bare TiN(100), reaction Mo(CO)6 → Mo(CO)5* + CO* at a full inhibitor layer of butanethiol (bound by BuSH → C4H9S* + ½ H2; 5.6 per nm²), less one molecule per cell,, 1.78 nm² cell / r2SCAN+rVV10 (remark: not checked against measurements; other bonds change too; the reference layer relaxed to a lower form) / reaction energy (from the separated reactants to the adsorbed products): 0.92 eV
bare Cu(111) surface, reaction HfCp(NMe2)3 → Hf(C5H5)(NMe2)2* + NMe2* (HfCp(NMe2)3 = (cyclopentadienyl)tris(dimethylamido)hafnium) at a full inhibitor layer of butanoic acid (bound by nPrCOOH → C4H7O2* + ½ H2; 6.1 per nm²), less one molecule per cell,, 1.48 nm² periodic slab model / rev-vdW-DF2//r2SCAN+rVV10 (remark: not checked against measurements; a surface atom is drawn up, over an unknown barrier) / reaction energy (from the separated reactants to the adsorbed products): 2.56 eV
bare Ru(0001) surface, reaction Ru(tmm)(CO)3 → Ru(tmm)(CO)2* + CO* (Ru(tmm)(CO)3 = tricarbonyl(trimethylenemethane)ruthenium) at a full inhibitor layer of 1,3-diisopropylimidazol-2-ylidene (bound by IiPr → C9H15N2* + ½ H2; 1.9 per nm²), less one molecule per cell,, 1.57 nm² periodic slab model / rev-vdW-DF2//r2SCAN+rVV10 (remark: not checked against measurements) / reaction energy (from the separated reactants to the adsorbed products): -3.60 eV
a-HfO2 (6.7 OH/nm²), reaction C6H6O3P* + H* → PhPO3H2 at a full inhibitor layer of phenylphosphonic acid (bound by PhPO3H2 + OH* → PC6H5O3* + H* + H2O; 3.3 per nm²), 1.19 nm² periodic slab model / r2SCAN+rVV10 (remark: this method missed its lab check on layers' densities and losses; one patch of a glass that a learned potential made) / reaction energy (to the separated products): 4.35 eV
bare Co(0001) surface, reaction CoCp(CO)2 → Co(CO)2* + C5H5* (CoCp(CO)2 = dicarbonyl(cyclopentadienyl)cobalt) at a full inhibitor layer of (dimethylamino)trimethylsilane (bound by SiMe3(NMe2) → SiC5H14N* + ½ H2; 2.0 per nm²), 1.47 nm² periodic slab model / r2SCAN+rVV10 (remark: not checked against measurements; other bonds change too; the inhibitors move aside, over an unknown barrier) / reaction energy (from the separated reactants to the adsorbed products): -0.95 eV
Si0.5Ge0.5(100), with OH on each dimer's Si and H on its Ge, on alternate sides of the row, reaction O-[C3H9Si]* + HfCl4 → O-HfCl3* + [C3H9Si]Cl at a full inhibitor layer of (dimethylamino)trimethylsilane (bound by SiMe3(NMe2) + H* → SiC3H9* + C2H7N; 3.3 per nm²), 1.22 nm² cell / HSE06-D3(BJ)//r2SCAN+rVV10 (remark: not checked against measurements; one random arrangement of the alloy) / reaction energy (from the separated reactants to the adsorbed products): 1.67 eV / reaction energy (from the separated reactants to the separated products): 0.00 eV
native oxide of molybdenum, modeled as amorphous MoO3 with 4.1 OH per nm², reaction [C4H9S]* + Ru(tmm)(CO)3 → [C4H9S]Ru(tmm)(CO)2* + CO (Ru(tmm)(CO)3 = tricarbonyl(trimethylenemethane)ruthenium) at a full inhibitor layer of butanethiol (bound by BuSH + OH* → C4H9S* + H2O; 4.1 per nm²), less one molecule per cell,, 1.46 nm² periodic slab model / r2SCAN+rVV10 (remark: not checked against measurements; one patch of a glass that a learned potential made) / reaction energy (from the separated reactants to the adsorbed products): 0.53 eV / reaction energy (from the separated reactants to the separated products): 0.47 eV
2×1-reconstructed Ge(100) with both atoms of each dimer terminated by one H apiece, reaction Ge-H* + SiCl4 → Ge-SiCl3* + HCl, 1.28 nm² periodic slab model / rev-vdW-DF2//r2SCAN+rVV10 (remark: not checked against measurements) / reaction energy (from the separated reactants to the adsorbed products): 0.06 eV / reaction energy (from the separated reactants to the separated products): 0.20 eV / desorption energy of the gaseous product: 0.14 eV